Q: What does PBEsol give for Al3NO7 (space group R3m) (remark: doubtful)?
A: The conduction-band effective mass is 7.15 mₑ.

Task: estimate the TPSS result for Hf3CN2 (space group C2/m) (ordered C2/m structure with 50% unlike-atom pairs) (remark: doubtful: it includes the strain energy of another functional's geometry).
Answer: E_form -1.66 eV per atom

Task: estimate the MACE-MPA-0 (machine-learned potential) result for Eu3SnZnTe5 (space group R3m) (+1.5% biaxial strain in the (0001) plane).
Answer: V/N 33.2 Å3/atom

Q: What does PBEsol give for Li4In2Al2Se3S5 (space group P1) (under biaxial strain of +0.5% in the (100) plane)?
A: The conduction-band effective mass is 0.31 mₑ.